First-principles data

* C in Fd-3m, Ni on C's site, charge -2, spin 1, about C3v symmetry, nucleus: C with 4 C at 1.48 to 1.55 Å, 2.63 Å from the atom with the most spin, mean of 3 alike: r2SCAN on HSE06 geometries (remark: in a test radical the isotropic part was over 25% off the all-electron value) isotropic HFCC for ¹³C -6.46 MHz, b(¹³C) (where A∥ = a + 2b) 0.68 MHz